DFT results

α-cristobalite SiO2(101) with 4.9 single silanols per nm², band of the bend of OH bonded to Si (mixed with the rock of CH3 bonded to N; the higher in wavenumber of 2 such; one mode per cell) at the reacting site after the step Hf-O-H* + SiH(NMe2)3 → Hf-O-SiH(NMe2)2* + HNMe2 (earlier: HfCl4 binds at O-H and loses Cl as HCl, then H2O replaces the grafted group's Cl with OH, releasing HCl (three times)), 1.6 nm² cell / rev-vdW-DF2 (remark: not checked against measurements; the product may have lower forms) / infrared band strength per cell for out-of-plane polarisation 18 km/mol